| crystal | functional | remark | result |
|---|---|---|---|
| R-3m TlBiTe2(11-20) on Fd-3m Si(110), fit 4 | r2SCAN+rVV10 | - | separation work 1.33 J/m²; minimum atom–atom distance between film and substrate 2.55 Å; interface dipole -0.631 eV |
| tetragonal HfSiO<sub>4</sub> (110) covered by cubic NbN (100) | r2SCAN+rVV10 | this method failed a lab check: work of separation | separation work 1.27 J/m² |